Q: What does GFN1-xTB (tight binding) give for ordered Sn₀.₁₂₅Si₀.₈₇₅ in Cm, #8 (uniaxial strain ∥ [100]: +4.5%)?
A: The volume is 23 Å³/atom.